Crystal  System  Theory  Remark  Result
clean 2×1-reconstructed Si0.25Ge0.75(001) surface  band of the Si-Si stretch of SiH bonded to two Cl and Si (mixed with the symmetric Si-Cl stretch of Cl bonded to Si; motion of the slab's own bonds; one mode per cell) at the reacting site after the step SiH2Cl2(g) → SiHCl2* + H* (at the two atoms of one dimer (bare Si and bare Si)), 2.5 nm² cell  r2SCAN+rVV10  the product may have lower forms  harmonic wavenumber 448 cm-1
amorphous InGaZnO4 with 6.9 OH/nm²  band of the antisymmetric C-H stretch of CH3 bonded to Al (2 modes per cell) at the reacting site before the step O-AlMe(OiPr)* + H2O → O-Al(OH)(OiPr)* + CH4 (earlier: AlMe2(OiPr) monomer binds at O-H and loses Me as CH4), 1.2 nm² cell  PBEsol  such values missed their lab check in r2SCAN+rVV10; one small patch, and a learned potential made the glass  harmonic wavenumber (intensity-weighted mean) 3032 cm-1
α-AlF3(01-12) at its sixfold site  top Al atom (originally bonded to 6 F) carrying 3 H (the surface has 3 F fewer), 1.92 nm² cell  r2SCAN+rVV10  -  Bader charge of the Al atom 2.50 e; total Bader charge of the ligands -2.27 e; outward displacement of the Al atom 0.05 Å; length of the Al atom's shortest bond to the surface 1.85 Å; number of the Al atom's remaining bonds to the surface 3
gas-phase formation of TiH3I and SiH3I from TiH2I2 and SiH4 via ligand exchange  -  PBE0-D3(BJ)//ωB97X-D3(BJ)  not checked against measurements  reaction enthalpy at 298 K 121.0 kJ/mol